First-principles data

* Sc4Ga3BN8 [Pm, No. 6]: DFT (PBE) average nearest-neighbor distance at the 4-coordinate Sc site 2.107 Å